DFT results

- α-aluminum oxide, pair made of substitutional zirconium on the aluminum site and a hydrogen interstitial defect ($\mathrm{Zr_{Al}}$–$\mathrm{H_{i}}$), charge -2, spin 1, about C3 symmetry, nucleus: Al with 6 O at 1.84 to 1.98 Å, 4.77 Å from the atom with the most spin, mean of 3 alike: DFT-HSE06 (remark: the isotropic part lacks core polarization) isotropic ²⁷Al HFCC 4.77 MHz, b(²⁷Al) = (A$_∥$ − A$_{iso}$)/2 0.28 MHz
- 2H-aluminum nitride, pair made of substitutional magnesium on the aluminum site and a missing nitrogen atom ($\mathrm{Mg_{Al}}$–$\mathrm{v_{N}}$), charge +1, spin 1/2, about Cs symmetry, nucleus: Al with 4 N at 1.86 to 1.92 Å, 2.97 Å from the atom with the most spin, mean of 2 alike: r2SCAN on HSE06 geometries (remark: rough, as it's sensitive to the k-mesh; the isotropic part lacks core polarization) isotropic ²⁷Al HFCC 9.79 MHz, b(²⁷Al) = (A$_∥$ − A$_{iso}$)/2 0.70 MHz